Simulation summary

Within TASK, interstitial H near the monoclinic HfO2(001)/amorphous SiO2 interface (on the a-SiO2 side, 3.4 Å from interface 2, bonds: 1 O at charge +1, 1 Si at charge -1) (remark: one site in one model; a metastable level in HSE06; its depth differs with its charge; the same calculation in HSE06 missed its lab check) is found to have a defect level (+1/0) measured from the valence band edge of monoclinic HfO2 of 5.12 eV.